Simulation summary

Q: What does r²SCAN give for the Tc_Al defect in AlN (lowest-energy configuration for each charge state) (remark: not checked against measurements)?
A: The relaxation volume (charge state +1, electron reservoir at the VBM) is 4.2 Å^3, the trace of the relaxation volume tensor for q = +1, EF at the CBM is 10.9 Å^3, the biaxial strain coefficient of the formation energy ((001) plane, tensile strain positive) in charge state +1, Fermi energy at the valence-band maximum is -50 meV/%, the dE_f/dε for uniaxial stress ∥ [100] (ε > 0 in tension, q = +1, EF = E_VBM, min. over orientations) is -23 meV/% and the strain coefficient of the formation energy (tension positive) for uniaxial loading along [100] with free lateral relaxation, most positive over orientations, charge +1, Fermi level at EV is -7 meV/%.

Task: estimate the r²SCAN result for the v_La defect in hexagonal La2O3 [P-3m1] (lowest-energy configuration for each charge state) (remark: not checked against measurements).
Answer: relaxation volume (charge state -3, electron reservoir at the VBM) 8.8 Å^3, trace of the relaxation volume tensor for q = -3, EF at the CBM 7.9 Å^3, biaxial strain coefficient of the formation energy ((001) plane, tensile strain positive) in charge state -3, Fermi energy at the valence-band maximum -212 meV/%, dE_f/dε for uniaxial stress ∥ [100] (ε > 0 in tension, q = -3, EF = E_VBM, min. over orientations) -41 meV/% and strain coefficient of the formation energy (tension positive) for uniaxial loading along [100] with free lateral relaxation, most positive over orientations, charge -3, Fermi level at EV -41 meV/%

Task: estimate the DD-r2SCAN result for Li on Hf's site in monoclinic HfO2 [P21/c] (in its lowest form at each charge) (remark: not checked against measurements).
Answer: relaxation volume (charge state -3, electron reservoir at the VBM) 7.7 Å^3, trace of the relaxation volume tensor for q = -3, EF at the CBM 3.9 Å^3, biaxial strain coefficient of the formation energy ((001) plane, tensile strain positive) in charge state -3, Fermi energy at the valence-band maximum -145 meV/% and slope of defect formation energy vs. tensile strain, uniaxial stress along [100], charge -3, Fermi level at the valence band edge -161 meV/%

Q: What does GGA-PBEsol give for the Au_i defect in C [Fd-3m] (in the lowest-lying minimum on its diffusion path) (remark: the same calculation in r2SCAN missed its lab check)?
A: The relaxation volume (charge state +1, electron reservoir at the VBM) is 25.0 Å^3 and the trace of the relaxation volume tensor for q = +1, EF at the CBM is 25.8 Å^3.

Q: What does r²SCAN give for the H_i defect in Pd2Si [P-62m] (other low-energy H position, 3 Pd + 1 Si coordination, distance to nearest ideal Pd site 1.66 Å) (remark: rough, from a coarse k-mesh)?
A: The V_rel is 4.0 Å^3.

Task: estimate the r²SCAN result for Sc on Cu's site in θ-CuAl2 [I4/mcm] (remark: not checked against measurements).
Answer: V_rel 18.5 Å^3, slope of the defect formation energy versus biaxial strain in the (001) plane (tensile positive) -22 meV/% and strain derivative of the defect formation energy under uniaxial tension along [100] -7 meV/%

Q: What does r2SCAN (VASP) give for Ga replacing Al at the coherent twin interface with (111) twin plane in Al [Fm-3m]?
A: The relaxation volume at a bulk-like site far from the fault plane is 0.8 Å^3.

Task: estimate the HSE result for the Be_i defect in GaN (in the lowest-lying minimum on its diffusion path) (remark: a rival form or path lies close; not checked against measurements).
Answer: relaxation volume (charge state +2, electron reservoir at the VBM) 7.1 Å^3 and trace of the relaxation volume tensor for q = +2, EF at the CBM 19.3 Å^3